Calculations on trigonal Pd₃Au₂Bi (space group P-3m1) with DFT-r2SCAN yield a net magnetic moment μ of 0.00 μB per atom.
Calculations on a neutral Ni vacancy in half-Heusler TiNiSn with DFT-r2SCAN yield a vacancy-induced change in total magnetic moment of 0.00 Bohr magnetons.
With r2SCAN+rVV10, we obtain for Y5Al3 (space group P63/mcm) (remark: the magnetic order is undecided) a net magnetic moment μ of 0.05 μB per atom.
With r2SCAN+D4, we obtain for monoclinic LuSb₂₄As₇S₄₈ (space group Cm) a modulus of rigidity of 15 GPa and a Young's modulus (Y) of 38 GPa.
Calculations on triclinic SrCd₁₅Zn₈Se₁₆S₈ (space group P1) with HSEsol yield a calculated energy gap of 2.00 eV.
Calculations on orthorhombic TiIrSi (space group Pnma) with r2SCAN, quasi-harmonic to first order yield a mean linear thermal expansion coefficient at room temperature from r2SCAN of 7.5 ppm/K, a mean linear CTE (300–1000 K, r2SCAN) of 8.2 ppm/K, a r2SCAN Grüneisen parameter γ at room temperature of 1.91 and a (∂P/∂T)_V at room temperature (r2SCAN) of 4.93 MPa/K.
With DFT-r2SCAN, we obtain for monoclinic Zr₅N₃ (space group C2/c) (face: (1 0 0)) a surface energy γ of the (100) face with its energetically favored termination of 2.15 J m⁻².
With r2SCAN+rVV10, we obtain for orthorhombic ZnAlAsSe (space group Pmn2₁) an incompressibility of 71 GPa.
Calculations on orthorhombic GdRhTe (space group Pnma) with r2SCAN+rVV10 yield a density ρ of 10.00 g/cc, an E_compound − E_competing phases of 90 meV atom⁻¹, a cohesive energy of the solid of 5.33 eV atom⁻¹ and a density of states at the Fermi level of 0.16 per eV per atom.
With r2SCAN+rVV10, we obtain for the (310) surface of Sc4C3 (space group I-43d) (remark: may be polar) an E_surf of 2.17 J m⁻².
Calculations on trigonal TiVGaN (space group P-3m1) with DFT-r2SCAN yield a modulus of rigidity of 122 GPa and a Young's modulus (Y) of 299 GPa.
With RPBE, we obtain for the (103) face of tetragonal SrPd₂Si₂ (space group I4/mmm) a RPBE E_ad(CO) of -0.52 eV.
With derived from the study of a defect (r2SCAN, against HSE06's band edges), and from the study of self-trapping (r2SCAN, with the carrier's self-interaction removed), we obtain for beta-MgMoO₄ a ΔE for replacing h⁺ with H⁺ of -1.41 eV.
With DFT-r2SCAN, we obtain for β-Co₂As₂O₇ (space group C2/m) a density ρ of 4.85 g/cc, an E_compound − E_competing phases of 46 meV atom⁻¹ and a cohesive energy of the solid of 4.47 eV atom⁻¹.
Calculations on the (100) face of galena (PbS) with band alignment in G0W0 (on r2SCAN's bands) yield an E_vac − E_VBM at the G0W0 level of 4.83 eV and a G0W0 electron affinity of the most stable surface of 3.91 eV. When PbS (Fm-3m) is measured, the ionisation energy is 5 eV (photoemission threshold) and the electron affinity is 4.6 eV (300 K).
With DFT-r2SCAN, we obtain for the (11-20) face of rhombohedral Sc₃Rh₄Ga (space group R-3m) an E_surf of 1.76 J m⁻².
With DFT-r2SCAN, we obtain for antiperovskite Ca₃SnN a modulus of rigidity of 39 GPa and a Young's modulus (Y) of 95 GPa.
Calculations on the (0001) face of Mn₂GaC MAX phase (slab: large) with RPBE yield an E_ads(H) from RPBE of -0.75 eV.
With band alignment (HSE06, as a correction to r2SCAN+rVV10), we obtain for the (010) face of monoclinic Mg₂CdS₃ (space group Cc) a barrier height min(Φ_e, Φ_h) from GaAs at the HSE06 level of 0.34 eV, a HSE06 hole injection barrier from GaAs at the lowest-energy surface of 1.85 eV and an E_CBM − E_CBM(GaAs) for the most stable facet in HSE06 of 0.34 eV.
With DFT-r2SCAN, we obtain for tetragonal CuMg₃₀AlO₃₂ (space group P4/mmm) (remark: no self-trapped carrier was found) a stabilization energy due to electron self-trapping of 0.00 eV.
Calculations on clinohedrite (CaZnSiO₄·H₂O) with DFT-r2SCAN yield a modulus of rigidity of 46 GPa and a Young's modulus (Y) of 120 GPa.
Calculations on monoclinic NpNbO₄ (space group C2/c) with DFT-r2SCAN yield an enthalpy of formation of -3.27 eV atom⁻¹.
Calculations on orthorhombic Na₂SiN₂ (space group Ibam) with DFT-r2SCAN yield an enthalpy of formation of -0.78 eV atom⁻¹.
Calculations on the (112) face of tetragonal WAl₃ (space group I4/mmm) with DFT-r2SCAN yield a work function of 4.50 eV.
With r2SCAN+rVV10, we obtain for the (001) face of stannite Cu₂HgSnS₄ a valence band maximum below the vacuum level of 5.17 eV.
Calculations on As replacing S in tetragonal ordered Cd₀.₅Zn₀.₅S (space group P-4m2) with the study of a defect (r2SCAN, against HSE06's band edges, with one trapped carrier's self-interaction removed) yield a formation energy of the defect with the Fermi level at mid-gap, under growth conditions that favour it of 1.18 eV.
With the study of doping limits (r2SCAN, against HSE06's band edges), we obtain for tetragonal Ti₂SnO₆ (space group P4₂/mnm) a p-type Fermi-level pinning energy above the valence-band maximum of 1.21 eV and an n-type Fermi-level pinning position below the conduction band edge of -0.02 eV.
Calculations on orthorhombic Rb₂Bi₃ (space group Fmmm) with r2SCAN+rVV10 yield an enthalpy of formation of -0.38 eV atom⁻¹.
Calculations on tetragonal Zn₂GeSiAs₄ (space group I-4) with DFT-HSE06 yield an enthalpy of formation of -0.25 eV atom⁻¹.
With r2SCANh, we obtain for L12 Pt3Zn (space group Pm-3m) a net magnetic moment μ of 0.00 μB per atom.
With DFT-r2SCAN, we obtain for the (0001) face of hexagonal Ca₂Au₆Ge₃ (space group P-62m) an E_surf of 0.86 J m⁻².
With DD-r2SCANH with spin-orbit coupling, we obtain for tetragonal InSn₂Br₅ (space group I4/mcm) a calculated energy gap of 3.41 eV.